crystal, case, functional, remark, ²H C_Q [MHz], asymmetry parameter of the nuclear quadrupole interaction
low-density non-crystalline InGaZnO4 (mass density 5.53 g/cm³), "H atom (neighbours Ga at 1.54 Å (which has 3 O); nearest O at 2.86 and 2.86 Å) at an O vacancy holding one H (charge -1; as H on metal; the missing O was bonded to 3 In and 1 Ga; nearest metals Ga at 1.9 Å, In at 2.6 Å, In at 2.7 Å, In at 3.1 Å and Ga at 3.2 Å)", r²SCAN, "such values missed their lab check, which had only other elements; a learned potential made the glass; metals trap two of the electrons, and in HSE06 such forms are almost never as stable as charge +1; includes a lasting rearrangement of the glass", 0.078, 0.03
amorphous indium gallium zinc oxide with an atomic ratio of In:Ga:Zn = 2:1:1, "H atom (neighbours Zn at 1.54 Å (which has 3 O), Ga at 2.05 Å (5 O); nearest O at 2.33 and 2.46 Å) at interstitial H (charge -1; as H on metal; nearest metals Zn at 1.5 Å, Ga at 2.1 Å, In at 2.6 Å, In at 3.2 Å and Ga at 3.5 Å)", LAK on r2SCAN geometries, "such values missed their lab check, which had only other elements; a learned potential made the glass; usually not the lowest form at this charge", 0.078, 0.27